- a-Si-K-Na-Ge-O (cation ratio Si:K:Na:Ge = 50:25:15:10): r2SCAN+rVV10 (remark: a learned potential made the glass) ρ 2.540 g/cc, elastic modulus 43.8 GPa, mean number of nearest neighbours around a cation 4.84, average bond length d_avg 2.182 Å, formation energy per atom (E_form) -2.63 eV/atom
- amorphous H42N27Si20C11 at 1.879 g/cm³: r2SCAN with HSE06's shift (remark: a learned potential made the glass; this method failed a lab check: refractive index) RI at 633 nm 1.772
- amorphous zirconium-nickel alloy (76 at.% Zr and 24 at.% Ni): r2SCAN (remark: a learned potential made the glass) ρ 6.922 g/cc, average coordination number 12.4, average bond length d_avg 3.061 Å, formation energy per atom (E_form) -0.105 eV/atom
- a-Si-La-Ta-O (cation ratio Si:La:Ta = 73:20:7): a learned potential ρ 3.409 g/cc, atomic density (N) 65.61 atoms/nm³, mean cation co-ordination number 4.625